{"formula": "AlGa3P3Sb", "sg": "Pmm2", "xc": "GFN1-xTB (tight binding)", "GH [GPa]": 29.87, "isotropic Young's modulus in the Voigt–Reuss–Hill (VRH) scheme [GPa]": 78.07, "Voigt-Reuss-Hill Poisson ratio ν_VRH": 0.307, "theoretical Vickers hardness (Hv, empirical model) [GPa]": 4.510, "speed of sound (longitudinal, polycrystalline) [km/s]": 5.197, "aggregate shear-wave velocity VS [km/s]": 2.742}
{"formula": "Ge7Si3", "sg": "R3m", "xc": "PET-OMat-S (machine-learned potential)", "GH [GPa]": 48.73, "isotropic Young's modulus in the Voigt–Reuss–Hill (VRH) scheme [GPa]": 117.0}
{"formula": "AgCu2Ni", "sg": "R3m", "xc": "EAM (force field)", "GH [GPa]": 28.22, "isotropic Young's modulus in the Voigt–Reuss–Hill (VRH) scheme [GPa]": 78.36, "elastic stiffness c11 [GPa]": 159.2, "elastic stiffness c12 [GPa]": 92.81, "elastic stiffness c13 [GPa]": 86.45, "elastic stiffness c33 [GPa]": 208.4}
{"formula": "BN2Sc", "sg": "P4/mmm", "xc": "PET-OMAD-S (machine-learned potential)", "GH [GPa]": 166.5, "isotropic Young's modulus in the Voigt–Reuss–Hill (VRH) scheme [GPa]": 403.5, "elastic stiffness c11 [GPa]": 541.7, "elastic stiffness c12 [GPa]": 20.47, "elastic stiffness c13 [GPa]": 140.1, "elastic stiffness c33 [GPa]": 414.0}
{"formula": "Cs2F12Ni3Zr", "sg": "R-3m", "xc": "PET-OMat-S (machine-learned potential)", "GH [GPa]": 25.18, "isotropic Young's modulus in the Voigt–Reuss–Hill (VRH) scheme [GPa]": 63.34, "elastic stiffness c11 [GPa]": 85.07, "elastic stiffness c12 [GPa]": 31.88, "elastic stiffness c13 [GPa]": 23.40, "elastic stiffness c33 [GPa]": 68.33}
{"formula": "LiNd2AgBi4", "sg": "P-4m2", "xc": "PET-OMat-S (machine-learned potential)", "GH [GPa]": 25.18, "isotropic Young's modulus in the Voigt–Reuss–Hill (VRH) scheme [GPa]": 64.49, "elastic stiffness c11 [GPa]": 87.63, "elastic stiffness c12 [GPa]": 38.83, "elastic stiffness c13 [GPa]": 37.53, "elastic stiffness c33 [GPa]": 53.45}
{"formula": "Hg5S3Se2", "sg": "R3m", "xc": "Stillinger-Weber (force field)", "GH [GPa]": 21.84, "isotropic Young's modulus in the Voigt–Reuss–Hill (VRH) scheme [GPa]": 58.55, "elastic stiffness c11 [GPa]": 92.26, "elastic stiffness c12 [GPa]": 48.18, "elastic stiffness c13 [GPa]": 43.39, "elastic stiffness c33 [GPa]": 96.12}
{"formula": "ZrWSn2S8", "sg": "C2/m", "xc": "MACE-MPA-0 (machine-learned potential)", "GH [GPa]": 23.75, "isotropic Young's modulus in the Voigt–Reuss–Hill (VRH) scheme [GPa]": 58.97, "Voigt-Reuss-Hill Poisson ratio ν_VRH": 0.241, "speed of sound (longitudinal, polycrystalline) [km/s]": 3.905, "aggregate shear-wave velocity VS [km/s]": 2.280, "elastic-constant Debye temperature TD [K]": 263.6}
{"formula": "In4SSe2Te", "sg": "P3m1", "xc": "SevenNet-l3i5+D3(BJ) (machine-learned potential)", "GH [GPa]": 10.62, "isotropic Young's modulus in the Voigt–Reuss–Hill (VRH) scheme [GPa]": 28.37, "elastic stiffness c11 [GPa]": 54.73, "elastic stiffness c12 [GPa]": 27.85, "elastic stiffness c13 [GPa]": 16.30, "elastic stiffness c33 [GPa]": 37.94}
{"formula": "C2CdSc4Sn", "sg": "P-6m2", "xc": "SevenNet-l3i5 (machine-learned potential)", "GH [GPa]": 43.34, "isotropic Young's modulus in the Voigt–Reuss–Hill (VRH) scheme [GPa]": 110.3, "elastic stiffness c11 [GPa]": 143.0, "elastic stiffness c12 [GPa]": 52.47, "elastic stiffness c13 [GPa]": 52.68, "elastic stiffness c33 [GPa]": 128.2}
{"formula": "CdMgO2", "sg": "P3m1", "xc": "MACE-MPA-0 (machine-learned potential)", "GH [GPa]": 30.25, "isotropic Young's modulus in the Voigt–Reuss–Hill (VRH) scheme [GPa]": 81.80, "elastic stiffness c11 [GPa]": 128.9, "elastic stiffness c12 [GPa]": 65.85, "elastic stiffness c13 [GPa]": 68.50, "elastic stiffness c33 [GPa]": 175.9}
{"formula": "zinc-blende AlP", "sg": "F-43m", "xc": "PBE", "GH [GPa]": 47.19, "isotropic Young's modulus in the Voigt–Reuss–Hill (VRH) scheme [GPa]": 118.9, "elastic stiffness c11 [GPa]": 125.6, "elastic stiffness c12 [GPa]": 60.89, "elastic stiffness c44 [GPa]": 60.77}